First-principles data

## triclinic Hf<sub>2</sub>Sn<sub>2</sub>Te<sub>3</sub>S<sub>5</sub> (space group No. 1)
r2SCAN meta-GGA results
remark: doubtful: it includes the strain energy of another functional's geometry
formation energy referenced to the C2/m phases of HfSnS<sub>4</sub> and HfSnTe<sub>4</sub>: 5.566 meV atom⁻¹